{"formula": "amorphous phase of In-Ga-Zn-O with 5:1:6 cation stoichiometry", "case": "In atom (bonded to 6 O; 3.88 Å from the defect) at an O vacancy holding one H (charge +1; as H on metal; the missing O was bonded to 1 In, 1 Ga and 1 Zn; nearest metals Zn at 1.8 Å, Ga at 2.0 Å, In at 2.7 Å, Zn at 3.3 Å and Zn at 3.4 Å)", "xc": "LAK on r2SCAN geometries", "remark": "such values missed their lab check, which had only other elements; a learned potential made the glass", "¹¹⁵In quadrupole coupling C_Q (eQV_zz/h) [MHz]": 102}
{"formula": "a-InGaZnO4", "case": "In atom (with a share of the trapped electrons; neighbours O at 2.10, 2.17 and 2.22 Å; nearest metal Ga at 2.57 Å; 5.11 Å from the defect) at an O vacancy holding one H (charge -1; as H on metal; the missing O was bonded to 1 In, 1 Ga and 2 Zn; nearest metals Zn at 1.9 Å, Zn at 2.1 Å, In at 2.7 Å, Ga at 2.7 Å and Zn at 3.1 Å)", "xc": "LAK on r2SCAN geometries", "remark": "such values missed their lab check, which had only other elements; a learned potential made the glass; metals trap two of the electrons, and in HSE06 such forms are almost never as stable as charge +1", "¹¹⁵In quadrupole coupling C_Q (eQV_zz/h) [MHz]": -352, "quadrupolar asymmetry": 0.60}
{"formula": "amorphous phase of In-Ga-Zn-O with 1:2:1 cation stoichiometry", "case": "In atom (bonded to 6 O at 2.08 to 2.37 Å), melt-quench model no. 1, without defects", "xc": "LAK on r2SCAN geometries", "remark": "such values missed their lab check, which had only other elements; a learned potential made the glass", "¹¹⁵In quadrupole coupling C_Q (eQV_zz/h) [MHz]": 225}
{"formula": "non-crystalline In-Ga oxide of metal composition In:Ga = 3:1", "case": "In atom (bonded to 6 O; to 5 O without the defect; 3.90 Å from the defect) at an O vacancy (charge 0; the missing O was bonded to 3 In; nearest metals In at 1.7 Å, In at 2.0 Å, In at 2.1 Å, In at 3.7 Å and In at 3.7 Å)", "xc": "DFT-r2SCAN", "remark": "such values missed their lab check, which had only other elements; a learned potential made the glass; the structure isn't a minimum in HSE06; it may ionize in a larger cell", "¹¹⁵In quadrupole coupling C_Q (eQV_zz/h) [MHz]": -422, "quadrupolar asymmetry": 0.57}
{"formula": "amorphous phase of In-Ga-Zn-O with 2:1:1 cation stoichiometry", "case": "In atom (bonded to 6 O at 2.05 to 2.31 Å), melt-quench model no. 7, without defects", "xc": "HSE06 on r2SCAN geometries", "remark": "such values missed their lab check, which had only other elements; a learned potential made the glass", "¹¹⁵In quadrupole coupling C_Q (eQV_zz/h) [MHz]": -307}
{"formula": "amorphous phase of In-Ga-Zn-O with 1:1:2 cation stoichiometry", "case": "In atom (bonded to 4 O; 3.42 Å from the defect) at interstitial H (charge +1; as a hydroxyl; nearest metals Ga at 2.4 Å, Zn at 2.5 Å, Zn at 2.6 Å, Zn at 2.8 Å and Ga at 2.9 Å)", "xc": "HSE06 on r2SCAN geometries", "remark": "such values missed their lab check, which had only other elements; a learned potential made the glass", "¹¹⁵In quadrupole coupling C_Q (eQV_zz/h) [MHz]": 140}
{"formula": "amorphous phase of In-Ga-Zn-O with 10:1:1 cation stoichiometry", "case": "In atom (neighbours O at 2.06, 2.08, 2.09, 2.09 and 2.38 Å; nearest metal In at 3.11 Å; 2.36 Å from the defect) at an O vacancy (charge +2; the missing O was bonded to 4 In; nearest metals In at 2.1 Å, In at 2.4 Å, In at 2.6 Å, In at 2.6 Å and Zn at 3.4 Å)", "xc": "LAK on r2SCAN geometries", "remark": "such values missed their lab check, which had only other elements; a learned potential made the glass", "¹¹⁵In quadrupole coupling C_Q (eQV_zz/h) [MHz]": 132, "quadrupolar asymmetry": 0.47}
{"formula": "amorphous In-Zn oxide (In:Zn = 5:1)", "case": "In atom (bonded to 5 O; to 6 O without the defect; 2.70 Å from the defect) at an O vacancy (charge +2; the missing O was bonded to 3 In and 1 Zn; nearest metals Zn at 2.5 Å, In at 2.6 Å, In at 2.7 Å, In at 2.7 Å and In at 3.0 Å)", "xc": "HSE06 on r2SCAN geometries", "remark": "such values missed their lab check, which had only other elements; a learned potential made the glass", "¹¹⁵In quadrupole coupling C_Q (eQV_zz/h) [MHz]": -223}
{"formula": "amorphous In-Ga-Zn oxide (In:Ga:Zn = 4:2:3)", "case": "In atom (bonded to 5 O; to 6 O without the defect; 2.58 Å from the defect) at interstitial H (charge -1; as a hydroxyl; nearest metals Zn at 2.4 Å, In at 2.6 Å, In at 2.6 Å, In at 3.0 Å and In at 3.0 Å)", "xc": "HSE06 on r2SCAN geometries", "remark": "such values missed their lab check, which had only other elements; a learned potential made the glass; it may ionize in a larger cell; metals trap two of the electrons, and in HSE06 such forms are almost never as stable as charge +1; includes a lasting rearrangement of the glass", "¹¹⁵In quadrupole coupling C_Q (eQV_zz/h) [MHz]": 184}
{"formula": "a-In2O3", "case": "In atom (neighbours O at 2.08, 2.09, 2.12, 2.20 and 2.46 Å; nearest metal In at 3.26 Å; 3.09 Å from the defect) at interstitial H (charge +1; as a hydroxyl; nearest metals In at 2.9 Å, In at 2.9 Å, In at 2.9 Å, In at 3.1 Å and In at 3.1 Å)", "xc": "HSE06 on r2SCAN geometries", "remark": "such values missed their lab check, which had only other elements; a learned potential made the glass", "¹¹⁵In quadrupole coupling C_Q (eQV_zz/h) [MHz]": 212, "quadrupolar asymmetry": 0.24}
{"formula": "amorphous phase of In-Ga-Zn-O with 3:1:2 cation stoichiometry", "case": "In atom (bonded to 5 O; to 4 O without the defect; 3.44 Å from the defect) at interstitial H (charge +1; as a hydroxyl; nearest metals In at 2.5 Å, Zn at 2.5 Å, Zn at 2.5 Å, Ga at 2.7 Å and Ga at 3.0 Å)", "xc": "HSE06 on r2SCAN geometries", "remark": "such values missed their lab check, which had only other elements; a learned potential made the glass", "¹¹⁵In quadrupole coupling C_Q (eQV_zz/h) [MHz]": 175}
{"formula": "amorphous phase of In-Ga-Zn-O with 2:1:3 cation stoichiometry", "case": "In atom (bonded to 5 O and 1 H; to 6 O without the defect; 2.11 Å from the defect) at an O vacancy holding one H (charge -1; as H on metal; the missing O was bonded to 2 In and 1 Zn; nearest metals Zn at 1.8 Å, In at 2.1 Å, In at 2.3 Å, In at 3.3 Å and In at 3.4 Å)", "xc": "HSE06 on r2SCAN geometries", "remark": "such values missed their lab check, which had only other elements; a learned potential made the glass; metals trap two of the electrons, and in HSE06 such forms are almost never as stable as charge +1; includes a lasting rearrangement of the glass", "¹¹⁵In quadrupole coupling C_Q (eQV_zz/h) [MHz]": 295}
{"formula": "amorphous phase of In-Ga-Zn-O with 4:1:1 cation stoichiometry", "case": "In atom (bonded to 4 O; to 6 O without the defect; 2.55 Å from the defect) at an O vacancy holding one H (charge -1; as H on metal; the missing O was bonded to 3 In and 1 Ga; nearest metals In at 1.6 Å, In at 1.7 Å, In at 2.5 Å, In at 3.3 Å and In at 3.4 Å)", "xc": "DFT-r2SCAN", "remark": "such values missed their lab check, which had only other elements; a learned potential made the glass; it may ionize in a larger cell; metals trap two of the electrons, and in HSE06 such forms are almost never as stable as charge +1", "¹¹⁵In quadrupole coupling C_Q (eQV_zz/h) [MHz]": 224, "quadrupolar asymmetry": 0.69}
{"formula": "amorphous In-Ga-Zn oxide (In:Ga:Zn = 2:2:1)", "case": "In atom (bonded to 5 O; to 6 O without the defect; 3.70 Å from the defect) at interstitial H (charge +1; as a hydroxyl; nearest metals Ga at 2.4 Å, In at 2.5 Å, Ga at 2.7 Å, Ga at 2.8 Å and In at 3.2 Å)", "xc": "HSE06 on r2SCAN geometries", "remark": "such values missed their lab check, which had only other elements; a learned potential made the glass", "¹¹⁵In quadrupole coupling C_Q (eQV_zz/h) [MHz]": -225}
{"formula": "non-crystalline In-Zn oxide of metal composition In:Zn = 1:1", "case": "In atom (with a share of the trapped electrons; neighbours O at 2.25, 2.26, 2.31, 2.33 and 2.50 Å; nearest metal Zn at 3.04 Å; 2.6 Å from the defect) at interstitial H (charge -1; as a hydroxyl; nearest metals In at 2.6 Å, Zn at 2.6 Å, In at 2.6 Å, Zn at 2.7 Å and In at 2.9 Å)", "xc": "HSE06 on r2SCAN geometries", "remark": "such values missed their lab check, which had only other elements; a learned potential made the glass; it may ionize in a larger cell; metals trap two of the electrons, and in HSE06 such forms are almost never as stable as charge +1", "¹¹⁵In quadrupole coupling C_Q (eQV_zz/h) [MHz]": -177, "quadrupolar asymmetry": 0.79}
{"formula": "amorphous In-Zn oxide (In:Zn = 2:1)", "case": "In atom (bonded to 5 O at 2.05 to 2.20 Å), defect-free, quenched sample 2", "xc": "LAK on r2SCAN geometries", "remark": "such values missed their lab check, which had only other elements; a learned potential made the glass", "¹¹⁵In quadrupole coupling C_Q (eQV_zz/h) [MHz]": 310}
{"formula": "amorphous phase of In-Ga-Zn-O with 2:1:2 cation stoichiometry", "case": "In atom (bonded to 6 O; to 5 O without the defect; 3.49 Å from the defect) at an O vacancy (charge 0; the missing O was bonded to 2 Ga and 1 Zn; nearest metals Ga at 1.4 Å, Ga at 1.7 Å, Zn at 2.0 Å, Zn at 3.0 Å and In at 3.2 Å)", "xc": "HSE06 on r2SCAN geometries", "remark": "such values missed their lab check, which had only other elements; a learned potential made the glass", "¹¹⁵In quadrupole coupling C_Q (eQV_zz/h) [MHz]": -153}
{"formula": "amorphous phase of In-Ga-Zn-O with 2:3:1 cation stoichiometry", "case": "In atom (with a share of the trapped electrons; neighbours O at 2.14, 2.16, 2.17 and 2.28 Å; nearest metal In at 2.95 Å; 1.53 Å from the defect) at an O vacancy holding one H (charge -1; as H on metal; the missing O was bonded to 2 In, 1 Ga and 1 Zn; nearest metals In at 1.5 Å, In at 1.8 Å, In at 2.6 Å, In at 2.8 Å and Ga at 3.4 Å)", "xc": "HSE06 on r2SCAN geometries", "remark": "such values missed their lab check, which had only other elements; a learned potential made the glass; metals trap two of the electrons, and in HSE06 such forms are almost never as stable as charge +1", "¹¹⁵In quadrupole coupling C_Q (eQV_zz/h) [MHz]": -101, "quadrupolar asymmetry": 0.78}